Simulation summary

Compound	System	Theory	Remark	Result
a-HfSiO<sub>4</sub>	reaction Si-O + H2S → Si-SH + H-O of one molecule with one Si-O bond, for one representative 1.62 Å Si–O bond, attacked Si coordinated by 4 O, leaving O by 2 Si, Si–O–Si angle 138°	rev-vdW-DF2 on r²SCAN+rVV10 geometries	not checked against measurements; a learned potential made the glass; the search is unsure in glasses with a metal	energy of the unreacted molecule adjacent to the bond vs. the isolated molecule and guest-free glass 0.12 eV
4H-silicon carbide	La at the Si position, neutral defect with 1 unpaired electron, at the Si k site of the 4H polytype	DFT (r2SCAN)	-	on-site force constant of La along the softest direction 15.7 eV/Å²; intermediate principal on-site spring constant k<sub>mid</sub> of lanthanum 16.8 eV/Å²; on-site spring constant k<sub>max</sub> of lanthanum in the direction of greatest stiffness 19.8 eV/Å²
gallium nitride	complex formed by P at the N position and Al at the Ga position, total magnetization (μB): 1 for q = +1, 0 for q = 0	HISS	the pair isn't bound at some charges; such values missed their lab check	ħω_eff, charge state q = +1, along the +1/0 configuration coordinate 38 meV; ΔE<sub>rel</sub> at q = 0, initial geometry q = +1 0.60 eV; mean number of phonons emitted (Huang–Rhys factor) on relaxing in charge state 0 from the charge +1 geometry 12; ħω_eff, charge state q = 0, along the +1/0 configuration coordinate 45 meV; emission linewidth at 0 K for electron capture by the +1 charge state 0.44 eV
reaction Ru(chd)(CO)3* → Ru(cyclo[CH2CHCHCHCHCH])(CO)3* + H* on Ru(10-15) precovered with 11.8 H per nm²	1.69 nm² cell, chd: 1,3-cyclohexadiene	harmonic transition-state theory on optB88-vdW//rev-vdW-DF2	the same calculation in rev-vdW-DF2 missed its lab check on clean surfaces' barriers; may be too fast, as any rise to the separated fragments isn't counted	log10 of the reactive uptake coefficient at 300 °C, excluding site blocking by the layer 0.0